Computed values

## ordered NbW0.5Mo0.5 [Fm-3m, No. 225], (110) surface, 9.0-Å-thick slab
SevenNet-0 (machine-learned potential) results
surface energy: 2.72 J/m²

## intermetallic La2Ni2Ga [C2/c, No. 15], (100) surface, 13.6-Å-thick slab
PET-OMat-S (machine-learned potential) results
surface energy: 0.75 J/m²

## Sr3Ga4 [Immm], (100) surface, 6.4 Å film
DFT (PBEsol) results
surface energy: 0.82 J/m²

## AuAg8 [I4/mmm], (100) surface, 12.9 Å film
vdW-DF results
remark: doubtful: it includes the strain energy of another functional's geometry
surface energy: 0.94 J/m²

## Cd5OS4 [I-4m2], (100) surface, 6.1 Å film
r²SCAN+D3(BJ) results
remark: doubtful: the cells may differ in a second way, such as a distortion that only some of them made, so their differences needn't come from the stated change
surface energy: 0.67 J/m²

## Sr2Ga2Ge [C2/m], (010) surface, 8.4 Å film
r²SCAN+D3(BJ)-ATM results
remark: doubtful: it includes the strain energy of another functional's geometry
surface energy: 0.88 J/m²

## intermetallic HfTi2Al2 [P4/mbm, No. 127], (100) surface, 14.7-Å-thick slab
hybrid DFT (HSE06) results
remark: doubtful: it includes the strain energy of another functional's geometry
surface energy: 2.11 J/m²

## Rb2H2Te [C2/c, No. 15], (010) surface, 11.8-Å-thick slab
DFT (r2SCAN) results
surface energy: 0.20 J/m²